Simulation summary

BaO6PbSnTi [F-43m, no. 216], uniaxial [001] strain of -1.2%
functional: HSEsol
calculated smallest direct gap: 4.293 eV

InGaAl2N4 [Cm], -1% biaxial strain in the (001) plane
functional: DFT (PBE)
calculated smallest direct gap: 1.592 eV

CO2 [P6422]
functional: GW (G0W0@PBE)
calculated smallest direct gap: 9.406 eV

MgPb2S2Se [P-3m1, no. 164]
functional: PBE0
calculated smallest direct gap: 1.910 eV

cubic cesium lead tribromide [Pm-3m, no. 221], +0.75% shear, axes [001] and [110]
functional: PBE+SOC
calculated smallest direct gap: 0.631 eV

Cu2GaO4Sc [P-3m1, no. 164]
functional: WC
calculated smallest direct gap: 1.548 eV

rutile germania [P42/mnm, no. 136]
functional: DFT (r2SCAN)
remark: doubtful: the cell isn't fully relaxed
calculated smallest direct gap: 2.395 eV
experiment: band gap 4.68 eV (rutile)

W2MoO9 [P4/mmm], at 4 GPa
functional: SCAN
calculated smallest direct gap: 0.934 eV

GeO8Ti3 [R3m, no. 160], +3.6% biaxial strain in (0001), no Poisson relaxation
functional: DFT (PBEsol)
calculated smallest direct gap: 3.260 eV

Ge2HfO8Zr [P2, no. 3], -1% (100) biaxial strain
functional: DFT (r2SCAN)
calculated smallest direct gap: 4.353 eV

WSeTe [P-6m2]
functional: PBE+D3(BJ)
calculated smallest direct gap: 0.734 eV

HgPbSTe [P3m1, no. 156]
functional: hybrid DFT (HSE06)
calculated smallest direct gap: 0.737 eV